[r2SCAN] CuIn₆Ni₂Pd [#6]: calculated density = 8.710 g/cm3, average nearest-neighbor distance = 2.675 Å, length of lattice vector a = 5.389 Å, cell parameter along the b axis = 4.465 Å, unit cell dimension c = 7.735 Å, conventional unit cell angle β = 90.24 degrees
[r2SCAN] ZrNbNi12Sb2 [I4/mmm]: calculated density = 9.395 g/cm3, average nearest-neighbor distance = 2.574 Å, length of lattice vector a = 7.371 Å, unit cell dimension c = 7.365 Å, ⟨d⟩ from the Ni site to its 12 NNs = 2.606 Å
[PBEsol] AgAsCu₂S₃Se [#8]: calculated density = 5.072 g/cm3, average nearest-neighbor distance = 2.304 Å, length of lattice vector a = 7.818 Å, cell parameter along the b axis = 7.813 Å, unit cell dimension c = 6.472 Å, conventional unit cell angle β = 126.5 degrees
[r²SCAN+D3(BJ)] InAl2B5N8 [P3m1]: calculated density = 3.169 g/cm3, average nearest-neighbor distance = 1.659 Å, length of lattice vector a = 2.685 Å, unit cell dimension c = 28.10 Å
[r2SCAN] K2Li2SrP2 [R-3m]: calculated density = 1.946 g/cm3, average nearest-neighbor distance = 2.873 Å, length of lattice vector a = 4.508 Å, unit cell dimension c = 35.15 Å, ⟨d⟩ from the K site to its 11 NNs = 3.767 Å
[r2SCAN] AlLuN₄O₂Ta₂ [#42]: calculated density = 8.797 g/cm3, average nearest-neighbor distance = 1.936 Å, length of lattice vector a = 7.574 Å, cell parameter along the b axis = 7.725 Å, unit cell dimension c = 8.412 Å, ⟨d⟩ from the Al site to its 8 NNs = 2.546 Å
[PBEsol] AlGa₂N₃ [#8]: calculated density = 5.214 g/cm3, average nearest-neighbor distance = 1.916 Å, length of lattice vector a = 11.62 Å, cell parameter along the b axis = 3.158 Å, unit cell dimension c = 7.494 Å, conventional unit cell angle β = 105.1 degrees
[r2SCAN] InRuSe₄ [#14]: calculated density = 6.682 g/cm3, average nearest-neighbor distance = 2.500 Å, length of lattice vector a = 7.113 Å, cell parameter along the b axis = 6.206 Å, unit cell dimension c = 6.249 Å, conventional unit cell angle β = 106.6 degrees